Calculated properties

A neutral Sc vacancy (site 1 of 3) in Sc3InAl4N8 (Cm) (32-atom cell, from the pure elements) was studied in hybrid DFT (HSE06) (remark: doubtful: it includes the strain energy of another functional's geometry), where its E_f equals 10.34 eV.
Within hybrid DFT (HSE06), the neutral point defect Vac_In (site 2 of 2) in indium gallium antimonide (In₃Ga₅Sb₈) (P-4m2, no. 115) (32 atoms per supercell, pure elements as reference) (remark: doubtful: it includes the strain energy of another functional's geometry) is found to have an E_f of 3.01 eV.
The neutral point defect Vac_Ru (14-fold site) in Hf-Ta-Ru compound Hf₃TaRu₄ (P4/mmm, no. 123) (32 atoms per supercell, pure elements as reference) was studied in DFT (PBEsol), where its E_f equals 1.95 eV.
The neutral point defect Vac_W (site 2 of 3) in titanium tungsten aluminum carbide (Ti₃W₃Al₂C₄) (P3m1, no. 156) (48 atoms per supercell, pure elements as reference) was studied in hybrid DFT (HSE06) (remark: doubtful: it includes the strain energy of another functional's geometry), where its E_f equals 0.21 eV.
Within r2SCAN+D3(BJ), the neutral point defect Va_O (1-fold site) in cadmium vanadium oxide (CdVO₃) (Pnma, no. 62) (40 atoms per supercell, pure elements as reference) (remark: doubtful: it includes the strain energy of another functional's geometry) is found to have an E_f of 5.05 eV.
Within hybrid DFT (HSE06), the neutral point defect Vac_O (site 1 of 5) in lutetium scandium hafnium oxide (LuScHfO₅) (Cmc2₁, no. 36) (32 atoms per supercell, pure elements as reference) (remark: doubtful: it includes the strain energy of another functional's geometry) is found to have an E_f of 6.76 eV.
The neutral point defect Vac_Zr in zirconium palladium silicide (ZrPdSi) (Pnma, no. 62) (24 atoms per supercell, pure elements as reference) was studied in r2SCAN+SOC, where its E_f equals 4.33 eV.
The neutral point defect Nb_Si (site 1 of 3) in C6 Nb1 Si3 Ta2 (P3m1, no. 156) (36 atoms per supercell, pure elements as reference) was studied in r2SCAN+SOC (remark: doubtful: it includes the strain energy of another functional's geometry), where its E_f equals 0.83 eV.
Within DFT (PBEsol), the neutral point defect Ti_Mo in titanium molybdenum silicide (Ti₃MoSi₄) (Pm, no. 6) (32 atoms per supercell, pure elements as reference) is found to have an E_f of -1.11 eV.
A neutral S-on-Se antisite (site 4 of 5) in Be2Zn4SSe5 (P3m1) (48-atom cell, from the pure elements) was studied in DFT (PBEsol), where its E_f equals -0.46 eV.
A neutral Ge-on-Sn antisite in Hf2SnGeO8 (Pmmm) (48-atom cell, from the pure elements) was studied in DFT (PBEsol), where its E_f equals -0.06 eV.
The neutral point defect Yᵢ in lanthanum yttrium arsenide (La₅YAs₆) (C2/m, no. 12) (36 atoms per supercell, pure elements as reference) was studied in DFT (LDA) (remark: doubtful: it includes the strain energy of another functional's geometry), where its E_f equals 1.35 eV.
Within r2SCAN+D3(BJ), the neutral point defect Mg_Al in Ca-Mg-Al compound CaMgAl₄ (F-43m, no. 216) (48 atoms per supercell, pure elements as reference) (remark: doubtful: it includes the strain energy of another functional's geometry) is found to have an E_f of 0.16 eV.
Within DFT (PBEsol), the neutral point defect Vac_Ti in titanium niobium carbide (TiNb₅C₃) (R3, no. 146) (36 atoms per supercell, pure elements as reference) is found to have an E_f of 5.17 eV.
The neutral point defect Vac_Al (next to 5 Al, 1 Cu and 4 Pt) in Pt-Cu-Al compound Pt₂CuAl₃ (P-4m2, no. 115) (24 atoms per supercell, pure elements as reference) was studied in r2SCAN+SOC (remark: doubtful: it includes the strain energy of another functional's geometry), where its E_f equals 2.77 eV.
Within PET-OMAD-S (machine-learned potential), a neutral Cu vacancy (site 3 of 3) in Ca2Cu4GaSi3 (P-4m2) (30-atom cell, from the pure elements) is found to have an E_f of 0.90 eV.